Computed values

Within HSE06, BaZrAs2O8 (P-3, trigonal) is found to have a theoretical largest eigenvalue gap in the neighborhood of the Fermi level of 5.961 eV and a theoretical ε(lowest unoccupied) − ε(highest occupied) of 5.961 eV.
Within r2SCAN, substitutional P on the S site (site 4 of 6) in CdS (Cm, monoclinic) (1 out of 24) (remark: doubtful: the moment doesn't fit the electron count, so bands are partly filled on this k-mesh) is found to have a theoretical largest eigenvalue gap in the neighborhood of the Fermi level of 1.113 eV and a theoretical ε(lowest unoccupied) − ε(highest occupied) of 0.000 eV. Experiment gives undoped CdS (wurtzite, P63mc) a band gap of 2.45 eV.
PtSSe (C2/m) was studied in revPBE0, where its theoretical largest eigenvalue gap in the neighborhood of the Fermi level equals 1.180 eV and its theoretical ε(lowest unoccupied) − ε(highest occupied) equals 1.180 eV.
Within HSE06, Ta substituting for Ba in Ruddlesden-Popper Ba2ZrO4 (I4/mmm) (1 in 10) is found to have a theoretical largest eigenvalue gap in the neighborhood of the Fermi level of 4.199 eV, a theoretical ε(lowest unoccupied) − ε(highest occupied) of 0.000 eV, a total spin moment m_s of the cell of 3 μ_B and a maximum local spin moment of 0.170 μ_B.
K2TeI4 (I4/mmm) was studied in N12-SX, where its theoretical largest eigenvalue gap in the neighborhood of the Fermi level equals 2.419 eV and its theoretical ε(lowest unoccupied) − ε(highest occupied) equals 2.419 eV.
A neutral Al vacancy (site 1 of 6) in Al3PAsSb (P1) (48-atom cell) was studied in PBEsol, where its theoretical largest eigenvalue gap in the neighborhood of the Fermi level equals 0.680 eV and its theoretical ε(lowest unoccupied) − ε(highest occupied) equals 0.000 eV.
Substitutional Sr on the Rb site (5-fold site) in Rb2SiS3 (C2/m, monoclinic) (1 out of 12) was studied in HSE06, where its theoretical largest eigenvalue gap in the neighborhood of the Fermi level equals 3.732 eV and its theoretical ε(lowest unoccupied) − ε(highest occupied) equals 0.000 eV.
Within HSE06, Co substituting for Fe in CaFeGaO4 (Cmcm) (1 in 6) is found to have a theoretical largest eigenvalue gap in the neighborhood of the Fermi level of 3.610 eV, a theoretical ε(lowest unoccupied) − ε(highest occupied) of 3.610 eV, a total spin moment m_s of the cell of 1 μ_B and a maximum local spin moment of 3.963 μ_B.